At the EAM (force field) level, Fe3Ni2 [R-3m] shows a shear modulus (Hill average) of 44.32 GPa, a Young's modulus (Hill average) of 119.4 GPa, a Poisson's ratio (Hill average) of 0.347, a longitudinal speed of sound in a polycrystal of 4.776 km/s, a transverse speed of sound in a polycrystal of 2.311 km/s and an elastic Debye temperature of 343.6 K. Experimentally, Fe0.60Ni0.40 (alloy, Fm-3m) has a shear modulus of 72 GPa (paramagnetic-state modulus).

According to SevenNet-0 (machine-learned potential), NaCl-type scandium antimonide has a shear modulus (Hill average) of 13.06 GPa, a Young's modulus (Hill average) of 36.23 GPa, an elastic constant C11 of 99.97 GPa, an elastic constant C12 of 29.75 GPa, an elastic constant C44 of 5.75 GPa and a Poisson's ratio (Hill average) of 0.386.

At the BEEF-vdW level, pyrite palladium diselenide shows a shear modulus (Hill average) of 14.03 GPa, a Young's modulus (Hill average) of 39.55 GPa, an elastic constant C11 of 82.18 GPa, an elastic constant C12 of 68.57 GPa, an elastic constant C44 of 22.68 GPa and a Poisson's ratio (Hill average) of 0.410.

At the vdW-DF2 level, GaCdAsSe [R3m, rhombohedral] shows a shear modulus (Hill average) of 20.84 GPa, a Young's modulus (Hill average) of 53.28 GPa, an elastic constant C11 of 68.44 GPa, an elastic constant C12 of 23.90 GPa, an elastic constant C13 of 22.70 GPa and an elastic constant C33 of 86.83 GPa.

According to MACE-MPA-0 (machine-learned potential), AlGa2B2As5 [Imm2, orthorhombic] has a shear modulus (Hill average) of 35.86 GPa, a Young's modulus (Hill average) of 92.05 GPa, a Poisson's ratio (Hill average) of 0.283, a Vickers hardness (empirical estimate) of 5.415 GPa, a longitudinal speed of sound in a polycrystal of 4.968 km/s and a transverse speed of sound in a polycrystal of 2.731 km/s.

According to SevenNet-0 (machine-learned potential), PbGeO4 [Cmmm, orthorhombic] has a shear modulus (Hill average) of 61.04 GPa, a Young's modulus (Hill average) of 160.2 GPa, a Poisson's ratio (Hill average) of 0.312, a longitudinal speed of sound in a polycrystal of 5.330 km/s, a transverse speed of sound in a polycrystal of 2.785 km/s and an elastic Debye temperature of 404.1 K.

At the PET-MAD-S 1.6 (machine-learned potential) level, BiAc2Li4Na2Sb3 [Cm, monoclinic] shows a shear modulus (Hill average) of 28.10 GPa, a Young's modulus (Hill average) of 66.17 GPa, a Poisson's ratio (Hill average) of 0.177, a longitudinal speed of sound in a polycrystal of 3.510 km/s, a transverse speed of sound in a polycrystal of 2.198 km/s and an elastic Debye temperature of 242.6 K.

At the PET-OMat-S (machine-learned potential) level, Ru3NiCo3 [R3m] shows a shear modulus (Hill average) of 119.4 GPa, a Young's modulus (Hill average) of 300.9 GPa, an elastic constant C11 of 404.6 GPa, an elastic constant C12 of 144.4 GPa, an elastic constant C13 of 97.18 GPa and an elastic constant C33 of 397.8 GPa.